Calculated properties

At the r2SCAN on HSE06 geometries level, the Y–C complex (Y_Al–C_N) in wurtzite aluminum nitride [P6_3mc] (charge 0, spin 1/2, about C3v symmetry, nucleus: N with 4 Al at 1.92 to 1.95 Å and 1 Y at 2.98 Å, 5.2 Å from the atom with the most spin) shows a ¹⁴N quadrupole coupling constant e²qQ/h of 0.39 MHz and a ∫(ρ↑ − ρ↓) dV over the atom's Voronoi cell of 0.007 electrons.
According to r2SCAN on HSE06 geometries, the Mg–As complex (Mg_Ga–As_N) in α-gallium nitride (charge 0, spin 1/2, about C3v symmetry, nucleus: N with 3 Ga at 1.91 to 1.93 Å and 1 Mg at 2.00 Å, 3.24 Å from the atom with the most spin, mean of 3 alike) has a ¹⁴N quadrupole coupling constant e²qQ/h of -1.88 MHz and a ∫(ρ↑ − ρ↓) dV over the atom's Voronoi cell of 0.071 electrons.
According to r2SCAN on HSE06 geometries, the H–Mg complex (H_i–Mg_B) in c-boron nitride (charge -1, spin 1/2, about C3v symmetry, nucleus: N with 3 B at 1.50 to 1.51 Å and 1 Mg at 1.85 Å, 2.0 Å from the atom with the most spin, mean of 3 alike) (remark: this charge is never the stable one) has a ¹⁴N quadrupole coupling constant e²qQ/h of -3.38 MHz and a ∫(ρ↑ − ρ↓) dV over the atom's Voronoi cell of 0.049 electrons.